Computed values

Formula & Space group & Theory & Volume [Å³/atom] \\
\hline
Ti3Mo3Cu7 & R3m & r2SCAN meta-GGA & 13.4 \\